DFT results

Calculations on the (110) surface of Pd₂₀Y₃P₆ [Fm3̄m] (outermost layer Pd, subsurface Pd₂P₂, 4 Pd and Y₃Pd₆P₂) with r²SCAN yield a workfunction of 4.7 eV.
Calculations on the (001) surface of Sn₄AlAg₃Ba₂ [P4̄m2] (outermost layer Ag, subsurface 2 Sn) with r²SCAN yield a workfunction of 4.0 eV.
Calculations on the (111) surface of Pt₂K₃O₄ [Cmcm] (outermost layer K, subsurface PtO₂) with r²SCAN yield a workfunction of 2.9 eV.
With r²SCAN, we obtain for the (100) surface of Np [Pnma] (ending in half a plane of Np over Np and Np) a workfunction of 3.2 eV.
With r²SCAN, we obtain for the (110) surface of TaHf₃N [Pm3̄m] (outermost layer half a layer of Hf, subsurface HfTaN) a workfunction of 3.2 eV.
With r²SCAN, we obtain for the (10-10) surface of GdPdZn [P-62m] (ending in GdPdZn over Zn) a workfunction of 3.3 eV.
With r²SCAN, we obtain for the (001) surface of LaAgIn5 [P4/mmm] (ending in half a plane of Ag over 2 In) a workfunction of 4.0 eV.
With r²SCAN, we obtain for the (110) surface of Cu3Au-type SnPt₃ (outermost layer 2 Pt, subsurface PtSn) a workfunction of 4.9 eV.
Calculations on the (100) surface of AlGd [Pbcm] (outermost layer Al, subsurface Gd) with r²SCAN yield a workfunction of 3.2 eV.
With r²SCAN, we obtain for the (100) surface of Ga₄Cr [Im3̄m] (outermost layer Cr, subsurface 4 Ga) a workfunction of 2.5 eV.
With r²SCAN, we obtain for the (10-10) surface of BaPtAsO6 [P312] (ending in half a plane of BaO2 over Pt) a workfunction of 4.8 eV.
Calculations on the (101̄1) surface of Al₃CoLu₂ [P6₃/mmc] (outermost layer half a layer of Lu, subsurface Al) with r²SCAN yield a workfunction of 4.1 eV.
Calculations on the (201̄) surface of In₃Ni₂La₃ [C2/m] (outermost layer La, subsurface In) with r²SCAN yield a workfunction of 2.6 eV.
Calculations on the (101) surface of Sc3AgZn2 [P4/mmm] (ending in ScZn over ScAg) with r²SCAN yield a workfunction of 3.5 eV.
Calculations on the (110) surface of SrMn7O12 [Im-3] (ending in 2 O over Mn4O2) with r²SCAN yield a workfunction of 5.4 eV.
With r²SCAN, we obtain for the (111) surface of τ-Al₃Co₂₀B₆ (outermost layer Co, subsurface Al) a workfunction of 4.8 eV.
With r²SCAN, we obtain for the (101̄1) surface of Zn₃Ag₂Y [P6/mmm] (outermost layer half a layer of Zn, subsurface Ag) a workfunction of 4.1 eV.
Calculations on the (100) surface of Ag₃Sb₄F₂₄ [I4̄3d] (outermost layer 2 F (out of Sb₂F₄), subsurface 2 F, Ag, 2 F, Sb₂F₂ (out of Sb₂F₄) and 4 F) with r²SCAN (remark: The work function lies outside the usual range, so it may be wrong) yield a workfunction of 8.2 eV.
With r²SCAN, we obtain for the (100) surface of trimolybdenum phosphide [I4̄2m] (outermost layer Mo, subsurface P (out of Mo₂P), 2 Mo (out of Mo₂P) and 2 Mo) a workfunction of 3.7 eV.
Calculations on the (100) surface of MoTi₂C₃ [Pnma] (outermost layer MoC (out of MoTi2C3), subsurface Ti2C2 (out of MoTi2C3), MoTi2C3 and MoTi2C3) with r²SCAN yield a workfunction of 4.1 eV.
With r²SCAN, we obtain for the (011) surface of IrRu₇O₁₆ [Immm] (outermost layer Ru, subsurface O, RuO₂, O, Ru, O and IrO₂) a workfunction of 4.4 eV.
With r²SCAN, we obtain for the (101̄0) surface of Al₃Ba₄Ge₅ [P6̄m2] (outermost layer half a layer of Ba, subsurface Al₂Ge₂) a workfunction of 2.4 eV.
Calculations on the (10-12) surface of CrB2 [P63/mmc] (ending in Cr over B) with r²SCAN yield a workfunction of 4.5 eV. Experimentally, CrB2 (P6/mmm) has a work function of 3.36 eV (thermionic constant term, thermionic emission).
With r²SCAN, we obtain for the (010) surface of IrCa₂O₄ [Cmmm] (outermost layer IrO₂, subsurface O) a workfunction of 5.2 eV.